Simulation summary

hexagonal Hf₂V₃Fe [P6₃/mmc], (10-10) surface plane, 13.3 Å slab; hybrid DFT (HSE06); DOS within ~0.2 eV of EF: 0.495 states/eV per atom
rhombohedral Ag₃Cu₂ [R-3m]; vdW-DF3-opt1; DOS within ~0.2 eV of EF: 0.281 states/eV per atom
Nb4InC2Bi [P-6m2], (11-20) surface, 8.1 Å film; DFT (LDA); DOS within ~0.2 eV of EF: 0.667 states/eV per atom
TiPdCuIn [F-43m], (110) surface, 6.7 Å film; hybrid DFT (HSE06); DOS within ~0.2 eV of EF: 0.633 states/eV per atom
trigonal Y₃Sb₂S [P-3m1], (10-10) surface plane, 14.4 Å slab; r²SCAN+D3(BJ) (remark: doubtful); DOS within ~0.2 eV of EF: 0.419 states/eV per atom
tetragonal Al₈Si [I4/mmm]; hybrid DFT (HSE06) (remark: doubtful); DOS within ~0.2 eV of EF: 0.367 states/eV per atom
trigonal Hf₂CuZn₆ [P-3m1]; DFT (r2SCAN); DOS within ~0.2 eV of EF: 0.572 states/eV per atom
tetragonal Ti₃Sb [I4/mcm], (101) surface plane, 9.3 Å slab; hybrid DFT (HSE06); DOS within ~0.2 eV of EF: 0.558 states/eV per atom